Ta3W4B2 (tantalum tungsten boride) [Cmmm, no. 65] | DFT (r2SCAN) | density: 17.06 g/cm³ | formation energy with respect to competing phases: 18 meV/atom | crystal binding energy relative to isolated atoms: 8.00 eV per atom | electronic DOS g(E_F): 0.27 per eV per atom
KMoO2 (potassium molybdenum oxide) [R-3m, no. 166] | r2SCAN+U | density: 5.03 g/cm³ | formation energy with respect to competing phases: 5 meV/atom
CoNi2Be3 [P-3m1], (01-12) surface, no spin | DFT (r2SCAN) | vacuum work function: 5.01 eV
SrCu9Zn4 intermetallic [I4/mcm, no. 140] | DFT (r2SCAN) | density: 7.67 g/cm³ | formation energy with respect to competing phases: -5 meV/atom | crystal binding energy relative to isolated atoms: 3.17 eV per atom | electronic DOS g(E_F): 0.33 per eV per atom
K3TaSeS3 [R3c] | r2SCAN+rVV10 | bulk elastic modulus: 19 GPa
BeMg19Se19S [R3m, no. 160], gap: G0W0, wavelength: 589, thickness: 500 | r2SCAN with independent particles and G0W0's gap, at 589 nm | refractive index n at 589 nm (below the direct band gap): 2.38 | birefringence Δn at 589 nm for a photon energy below the direct gap: 0.013
Sr2EuP2O8 [R-3m, no. 166] | r2SCAN+rVV10 | density: 5.25 g/cm³ | formation energy with respect to competing phases: 10 meV/atom | crystal binding energy relative to isolated atoms: 5.96 eV per atom
ThB12 [Fm-3m], (331) surface | DFT (r2SCAN) | surface energy: 2.80 J/m^2
MgGa5O8 (magnesium gallium oxide) [P4_332, no. 212] | r2SCAN, from the optical spectrum | free-carrier plasma frequency ω_p: 2.91 eV
Ti2Nb3MoC6 [C2/m] | r2SCAN with the coupling to phonons | electronic specific heat coefficient γ calculated with r2SCAN: 21.48 mJ/(mol K²)
ZnAl4Sb4Te [R3m], temperature: 300 | Boltzmann equation in PET-MAD, on a structure that the potential relaxed and DFT didn't | average phonon thermal conductivity at 300 K from Boltzmann transport with an ML potential: 18.66 W/(m·K) | lattice contribution to the thermal conductivity at 300 K, maximum over all directions (Boltzmann transport, machine-learnt potential): 20.08 W/(m·K) | Boltzmann-transport lattice thermal conductivity κ_l along the poorest-conducting direction at 300 K from a machine-learned force field: 15.81 W/(m·K) | κ_ph anisotropy ratio (max/min, 300 K, MLFF + BTE): 1.27 | average isotopically pure lattice thermal conductivity at 300 K (BTE, machine-learning potential): 19.14 W/(m·K) | average fractional linewidth Γ/ω at T = 300 K from the phonon BTE with an ML potential: 0.49 %
CaPtSi (calcium platinum silicide) [P2_13, no. 198], spin-orbit: if heavy | Ziman's formula (on r2SCAN's electron-phonon coupling, with PBEsol's spin-orbit correction) | d ln ρ_e-ph/dT at T = 300 K (r2SCAN, SOC-corrected where applicable): 0.371 % per K